Simulation summary

crystal  space group  theory  formation energy [eV per atom]
Cs8Hf2Zr2Ti11GeO35Te  P1  r²SCAN  -3.04
CaCu7O12  Im-3  r²SCAN  -0.86
GdNi4Si  Cmmm  GGA-PBEsol  -0.63
AlAsGaNaTe2  Pmm2  r²SCAN+rVV10  -0.62
O10RuSn2Sr4  P21/c  r²SCAN  -2.41
ordered AlSe0.5S0.5  R3m  r²SCAN  -0.92
Ni2O12Th7  P-3m1  r²SCANh  -3.65
CaHf2ZrN4  P2/m  r²SCAN  -1.86
AsCa2Ge2LaMg2O12  I41/acd  r²SCAN  -2.66
TaMo2Te4  P-1  r²SCAN  -0.30
C12Hf6KO6RbTi9  P-31m  r²SCAN  -1.64
LuS3Y  Pnma  r²SCAN+rVV10  -2.36
Mn2O12PbTi3  P-421m  r²SCAN+U  -2.40
Cu11Ga4Zn  Pmm2  r²SCAN  -0.10
Ac4Si3  I-43d  r²SCAN+rVV10  -0.66
Ru2GaAs  P21  r²SCAN+rVV10  -0.29
Ag2As2Ba  I4/mmm  r²SCAN  -0.56
N2Na2Th  P-3m1  r²SCAN+rVV10  -0.91
OsBr3  P63/mcm  r²SCAN+D3  -0.15
Cs12Zn5GeSe12  P1  r²SCAN+rVV10  -1.19
Nb11Pd9Te4  C2/m  r²SCAN  -0.30
Cr4LiN5  I4/m  r²SCAN  -0.74
AsBGe30Ni28Pt4  P1  r²SCAN  -0.27
IrSeSi  P21/c  r²SCAN  -0.53